r²SCAN+rVV10 predicts that Al2 C1 Lu6 in Fm-3m, no. 225 has a shear modulus G of 55 GPa and a Young's modulus of 131 GPa.
HSE06 gives CdZnS2 in P-4m2 a calculated lowest direct bandgap of 2.52 eV, a calculated band gap with SOC of 2.50 eV, a mass density of 4.45 g/cm³ and a formation energy ΔE_cp relative to the most competing phases of 18 meV per atom.
PBE0 gives Lu1 N2 Sc1 in R-3m, no. 166 a calculated band-gap energy of 1.48 eV.
r²SCAN predicts that Cu1 Ga2 La1 in Cmmm, no. 65 has a calculated band-gap energy of 0.00 eV.
RPBE gives a Gd1 Ge1 Ir1(210) slab in Pnma, no. 62 (slab: large) a *CO adsorption energy ΔE from RPBE of -1.762 eV.
r²SCAN predicts that Hf15 Ir16 La8 Zn1 in P-4m2, no. 115 (NSP calculation) has a mass density of 12.95 g/cm³, a cohesion energy of 6.94 eV/atom and a density of states at the Fermi energy of 0.833 per eV per atom.
r²SCAN gives a Mo1 Pt2 Si3(010) slab in Pmc21, no. 26 a work function Φ of 3.73 eV.
r²SCAN gives Au6 Mg3 Zn1 in P21/m, no. 11 a bulk modulus B of 106 GPa.
r²SCAN predicts that Au1 In1 Zr6 in Pm-3, no. 200 has a volume per atom of 21.6 Å^3/atom.
r²SCAN predicts that Al6 Fe6 Zr1 in Immm, no. 71 has a bulk modulus B of 126 GPa.
r²SCAN gives Cu1 S2 Sb1 in Pnma, no. 62 a calculated band-gap energy of 0.84 eV. Experiment gives Cu1 S2 Sb1 (Pnma) a band gap of 1.5 eV.
HSE06 gives Na1 O12 P3 Zr2 in R-3c, no. 167 a calculated band-gap energy of 6.21 eV.
r²SCAN gives Pd3 Rb2 Se4 in Fddd, no. 70 a volume per atom of 27.4 Å^3/atom.
r²SCAN+rVV10 gives P1 Ti1 in P63/mmc, no. 194 a volume per atom of 15.4 Å^3/atom.
the study of doping limits (r²SCAN, against HSE06's band edges) gives MgHgSn2P4 in I-4 an n-type doping limit below the CBM of -0.36 eV and a p-type doping limit relative to the valence band maximum of 0.61 eV.
r²SCAN gives chalcopyrite ZnSiP2 in I-42d a magnetic moment of 0.00 Bohr magnetons per atom.
r²SCAN gives the (010) surface of TaWB in Cmcm a work function Φ of 5.08 eV.
r²SCAN+U+rVV10 gives Ca1 Ni4 O8 in R-3m, no. 166 a shear modulus G of 60 GPa and a Young's modulus of 153 GPa.
r²SCAN+rVV10 gives Ge1 O2 Y2 in I4/mmm, no. 139 an E_form of -2.71 eV/atom.
r²SCAN+U+rVV10 gives a Ca4 Fe8 Mg1 O17(10-1) slab in P1, no. 1 (remark: may be polar) a surface formation energy of 1.30 J/m^2.
r²SCAN gives Ge1 P4 Rb2 Zn3 in C222, no. 21 a volume per atom of 23.0 Å^3/atom.
r²SCAN predicts that a Ca2 O6 Sb1 Y1(010) slab in P21/c, no. 14 has a surface formation energy of 1.42 J/m^2.
r²SCAN with independent particles and HSE06's gap, at long wavelengths predicts that ilmenite-type MnGeO3 (gap: HSE06, wavelength: 589, thickness: 500) has an independent-particle refractive index in the long-wavelength limit of 1.94 and a zero-frequency birefringence at the independent-particle level of 0.021. As measured, MnGeO3 (orthopyroxene (enstatite type), Pbca) has a refractive index of 1.826 (single crystal, at 589 nm, least principal value).
r²SCAN gives an O8 Si1 Zr3(100) slab in I-42m, no. 121 (on: cation) an adsorption energy of NH3 at a cation site of -1.78 eV.